Simulation summary

## SrCd₄ (I4/mmm)
r2SCAN results
V/N: 25.6 Å^3/atom

## T-lanthanum cuprate (I4/mmm)
r2SCAN+rVV10 results
maximum local moment m_max: 0.50 μ_B
net magnetization: 0.00 T
energy by which FM order is favored over the best competing order: -92 meV per magnetic atom
measured: La2CuO4 (Cmce): ordered moment = 0.48 μB (for Cu)

## RbMnCrS2 (P42/mmc)
r2SCAN results
V/N: 22.2 Å^3/atom

## La₃VAs₅ (P6₃/mcm)
r2SCAN results
ρ: 6.70 g/cc
formation energy with respect to competing phases: 76 meV per atom
cohesive energy: 4.72 eV per atom
density of states at the Fermi level: 0.53 per eV per atom